{"compound": "TaMoN", "space_group": "P4/nmm", "system": "-2.25% biaxial strain in the (110) plane, other dimensions held", "method": "LDA", "density of electronic states g(E) within roughly 0.2 eV on either side of the Fermi level [states/eV per atom]": 0.250}
{"compound": "rhombohedral Sr₆Li₂SbAsO₁₂", "space_group": "No. 148", "system": "(11-20) biaxial strain, ε = -1.6%", "method": "PET-OMat-S (machine-learned potential)", "energy relative to the unstrained structure [meV/atom]": 4.126, "average in-plane stress (tensile positive) [GPa]": -3.067}
{"compound": "orthorhombic SnGeO₄", "space_group": "No. 30", "method": "PBE", "remark": "doubtful", "static dielectric constant": 17.0}
{"compound": "monoclinic Ta₂O₅", "space_group": "No. 8", "system": "uniaxially strained by +3% along [001]", "method": "PBE", "me* [m_0]": 2.35}
{"compound": "orthorhombic SnZnCu₂Se₄", "space_group": "No. 40", "method": "LDA", "density of electronic states g(E) within roughly 0.4 eV on either side of the Fermi level [states/eV per atom]": 0.304, "relative energy E_rel (reference: I-4 ordering) [meV/atom]": 62.30}
{"compound": "cubic Li₄Ag₃InS₄", "space_group": "No. 215", "method": "MACE-MPA-0 (machine-learned potential)", "remark": "doubtful: the cell is unstable against strain in DFT", "second-order elastic constant C11 [GPa]": 54.38, "second-order elastic constant C12 [GPa]": 27.65, "second-order elastic constant C44 [GPa]": -36.95}
{"compound": "trigonal Al₂InAs₃", "space_group": "No. 156", "method": "GFN1-xTB (tight binding)", "V/N [Å³ per atom]": 23.1}
{"compound": "triclinic Al₂Ge₄O₁₁", "space_group": "No. 2", "method": "r2SCAN+D3(BJ)", "direction-averaged hole mass mh (harmonic mean) [m_0]": 3.292}
{"compound": "rhombohedral Sb", "space_group": "No. 166", "system": "+1.5% strain along [0001], no Poisson relaxation", "method": "PBE", "remark": "doubtful: the k-mesh, or the interpolation on it, may be too coarse", "density of electronic states g(E) within roughly 0.2 eV on either side of the Fermi level [states/eV per atom]": 0.068}
{"compound": "tetragonal NbTiSe₄", "space_group": "No. 115", "method": "PBE", "spin polarization around the Fermi energy [%]": 93.49}
{"compound": "rhombohedral InAuTe₂", "space_group": "No. 160", "method": "r²SCAN", "remark": "doubtful: it includes the strain energy of another functional's geometry", "ΔHf [eV atom⁻¹]": -0.27}
{"compound": "rhombohedral Ru₄Ge₃Si", "space_group": "No. 146", "method": "GW (G0W0@PBE)", "remark": "doubtful", "calculated E_gap [eV]": 0.29}